Crystal & System & Functional & Remark & Atoms-in-molecules (AIM) charge on Ru in the ground state [e] & Bader atomic charge q(Ru) in the core-hole final state, hole charge counted [e] \\
\hline
O-precovered Ru(0001) (0.25 ML, hcp sites, 2×2) & surface Ru atom (bonded to O and 9 Ru, and to 2 C of the adsorbate; 0.9 Å below the adsorbate-free surface's top heavy atom) beside the adsorbed product of the step Ru(dmbd)(CO)3 → C9H9O3Ru* + H* (Ru(dmbd)(CO)3 dissociates at a C-H bond of one of the diene's methyls; dmbd = 2,3-dimethylbutadiene), areal coverage of 0.99 per square nanometer & r2SCAN on r2SCAN+rVV10 geometries & the product may have lower forms & 0.37 & 0.05 \\